With RPBE on r2SCAN geometries, we obtain for Si on C's site in ZrC [Fm-3m] (rich limits set by the pure elements or spontaneous vacancies, ignoring other compounds) (remark: not checked against measurements) a solution energy (Zr-rich, Si from bulk Si) of 1.61 eV and a solution energy (C-rich, Si from bulk Si) of 2.49 eV.
With PBEsol on rescaled r2SCAN geometries, we obtain for cleavage through a sheet of Cu on Ru sites in the (0001) plane of Ru [P63/mmc, no. 194] (5.26 Cu atoms/nm² (1 per 3 primitive surface cells), charge-neutral supercell, cleaved between atomic layers 2.13 Å apart) (remark: not checked against measurements) a change in the rigid work of separation per Cu atom (from the pure crystal's) of -0.96 eV, a peak traction (in rigid separation, estimated at r2SCAN's peak opening) of 38.0 GPa and a relative change in the peak traction (from the pure crystal's, estimated at r2SCAN's peak opening) of -9.7 %.